1. the 180° domain wall on (010) in polar orthorhombic (Pca21) Hf0.5Zr0.5O2, with the tetragonal pattern reversed and the polar layers in register, which is locally Pbca, cations ordered in planes that alternate along a: r2SCAN+rVV10 average bond length of Hf in the domain interior 2.144 angstrom, average bond length of Zr in the domain interior 2.159 angstrom, d_mean(Hf) at the domain wall 2.142 angstrom, d_mean(Zr) at the domain wall 2.157 angstrom, Zr mean bond length (moving domain wall, transition state) 2.187 angstrom, Hf mean bond length (moving domain wall, transition state) 2.171 angstrom
2. 180° domain wall of (010) orientation in Hf0.982Si0.018O2 in its polar orthorhombic Pca2_1 structure, inverted tetragonal order, polar layers lined up across the wall, wall region of Pbca type, single disorder realization, 168 sites: r2SCAN+rVV10 average bond length of Hf in the domain interior 2.143 angstrom, average bond length of Si in the domain interior 1.858 angstrom, d_mean(Hf) at the domain wall 2.143 angstrom